Formula, Space group, Case, Theory, Remark, Formation energy E_f [eV]
PtPdSi, Pnma, "neutral Si vacancy, 24-atom cell, from the pure elements", rMS-RPBEl, doubtful: it includes the strain energy of another functional's geometry, 2.94
Cd2HgZnS4, P1, "neutral missing sulfur atom (V_S) (next to 3 Cd and 1 Zn), 32-site supercell, all Δμ = 0 relative to the elemental phases", DFT (PBEsol), -, 2.42
Rb4NiO4, C2/m, "neutral Ni vacancy, 36-atom cell, from the pure elements", DFT (PBEsol), doubtful, 5.42
Cd4ZnTe5, Cm, "neutral missing cadmium atom (V_Cd) (site 1 of 4), 30-site supercell, all Δμ = 0 relative to the elemental phases", AM05, doubtful: it includes the strain energy of another functional's geometry, 2.52